DFT results

* Ga1 La2 Mg1 Se5 [#36]: r2SCAN+rVV10 formation energy from the elements -1.70 eV per atom
* Ac1 Gd1 O8 V2 [#119]: r2SCAN shifted to the HSE06 gap ordinary refractive index at 589 nm 2.00, refractive index along the c axis at 589 nm 2.17